Calculated properties

the gas-phase formation of VO(SiCl₃)Cl₂ and SiCl₄ from VOCl₃ and Si₂Cl₆ by silylation was studied in PW6B95-D3(BJ)//ωB97X-D3(BJ) (remark: not checked against measurements; a species has a lower, rearranged form), where its reaction enthalpy ΔHr (298 K) equals 14.5 kJ mol⁻¹.
Within PBE0-D3(BJ)//ωB97X-D3(BJ), the gas-phase formation of SnHCl and SiHCl₃ from SnCl₂ and SiH₂Cl₂ via ligand exchange (remark: not checked against measurements) is found to have a reaction enthalpy ΔHr (298 K) of 55.7 kJ mol⁻¹.